Mg2Al2Se5 (space group P-3m1, no. 164) by derived from G0W0 from r²SCAN → calculated mismatch between the G0W0 gap and 2.3 eV 0.50 eV
wurtzite ZnTe, start: r²SCAN by derived from G0W0 from r²SCAN → calculated mismatch between the G0W0 gap and 2.3 eV 0.33 eV
K2NiCl6 (space group Fm-3m), start: r²SCAN by derived from G0W0 from r²SCAN → calculated mismatch between the G0W0 gap and 2.3 eV 0.04 eV
Ca3AsP (space group R-3, no. 148), start: r²SCAN by derived from G0W0 from r²SCAN → calculated mismatch between the G0W0 gap and 2.3 eV 0.09 eV
Rb2AgP (space group Cmcm, no. 63), start: r²SCAN by derived from G0W0 from r²SCAN → calculated mismatch between the G0W0 gap and 2.3 eV 0.21 eV
MgCd3Se4 (space group P-43m, no. 215), start: r²SCAN by derived from G0W0 from r²SCAN → calculated mismatch between the G0W0 gap and 2.3 eV 0.01 eV
InS (space group R3m, no. 160), start: r²SCAN by derived from G0W0 from r²SCAN → calculated mismatch between the G0W0 gap and 2.3 eV 0.47 eV
SrCd2O3 (space group R3m), start: r²SCAN by derived from G0W0 from r²SCAN → calculated mismatch between the G0W0 gap and 2.3 eV 0.18 eV